Simulation summary

CaZn2In (P4/mmm, #123); MS2; formation energy -0.12 eV/atom